DFT results

## SnTa2Te3S3 in Cm, No. 8
r2SCAN+D3(BJ) results
remark: doubtful
DOS near EF (about ±0.2 eV): 0.309 states/eV per atom

## Ni2Pd2CoFe5 in P4/mmm, No. 123, +1% (001) biaxial strain
PBEsol results
DOS near EF (about ±0.2 eV): 0.874 states/eV per atom
degree of spin polarisation around EF: -62.19 %
maximum site-projected spin moment: 2.904 μB
strain energy per atom: 0.478 meV/atom
mean in-plane stress (negative in compression): 0.877 GPa

## PtAuSn6 in R-3
PBEsol results
DOS near EF (about ±0.2 eV): 0.417 states/eV per atom

## ordered Mg3PdAl0.5Ga0.5 in Pmm2, No. 25, uniaxial [010] strain of -0.5%
PBEsol results
DOS near EF (about ±0.2 eV): 0.365 states/eV per atom
uniaxial stress (tension positive): -0.394 GPa